DFT results

orthorhombic HfWVN3 (space group Imm2, no. 44) by DFT-HSE06 => volume 10.5 Å^3/atom
beta-krypton(II) fluoride (space group P42/mnm, no. 136) by DFT-HSE06 => calculated electronic band gap 4.79 eV
tetragonal AgCd2AlTe4 (space group I-42m, no. 121), (001) biaxial strain, ε = -1.5% by r²SCAN+D3(BJ)-ATM => calculated electronic band gap 1.51 eV
rhombohedral BaBi2B2O7 (space group R32, no. 155) by SevenNet-l3i5+D3(BJ) (machine-learned potential) => ΔEf -2.06 eV/atom
tetragonal CaTiPt2Ge (space group I-4m2, no. 119) by HISS => bulk modulus B0 129 GPa
triclinic Bi4O7 (space group P-1, no. 2), (100) biaxial strain, ε = -3% by DFT-r2SCAN => largest Bi–ligand distance in the first coordination shell 2.727 Å, out-of-plane strain ε⊥ for the (100) orientation 2.154 %
rhombohedral In3Ga2N4As (space group R3m, no. 160), under uniaxial strain of +2.25% in the [0001] direction by DFT-r2SCAN => unit-cell parameter a 3.528 Å, unit cell dimension c 45.07 Å, ρ_calc 6.306 g/cm3, mean nearest-neighbor separation 2.097 Å, minimum first-shell distance around N 1.931 Å, largest N–ligand distance in the first coordination shell 2.205 Å
tetragonal silver tetraiodocadmate (space group I-42m, no. 121), (100) biaxial strain, ε = +1.2% by GFN1-xTB (tight binding) => volume 38.3 Å^3/atom
monoclinic Cu2Ga2SeTe3 (space group C2, no. 5), (001) biaxial strain, ε = -3.6% by r²SCAN+SOC => strain energy 21.16 meV atom⁻¹, mean biaxial stress (tension positive) -3.724 GPa
rhombohedral CSi3 (space group R-3m, no. 166) by DFT-HSE06 => volume 14.7 Å^3/atom
CrB-type yttrium monosilicide by DFT-r2SCAN => mean density of states in a window of roughly ±0.2 eV centred on EF 0.482 states/eV per atom, average band velocity magnitude at EF 4.712 10⁵ m/s
monoclinic tantalum(V) oxide (space group C2/m, no. 12), (100) biaxial strain, ε = -2% by r²SCAN+D3(BJ)-ATM+SOC => strain energy 7.075 meV atom⁻¹, mean biaxial stress (tension positive) -3.404 GPa
monoclinic CdZn2S3 (space group Cc, no. 9), at 2 GPa by DFT-PBEsol => calculated Eg^dir 1.703 eV
trigonal TiN2O6F2 (space group P-3, no. 147) by DFT (LDA) (remark: doubtful: it includes the strain energy of another functional's geometry) => ΔEf -1.21 eV/atom
orthorhombic TaWMo2 (space group Cmmm, no. 65) by HISS => volume 16.0 Å^3/atom
tetragonal CsKIn2Pb2 (space group P4mm, no. 99) by DFT-PBEsol (remark: without LO-TO splitting) => maximum zone-center phonon frequency (no LO-TO splitting) 126 cm⁻¹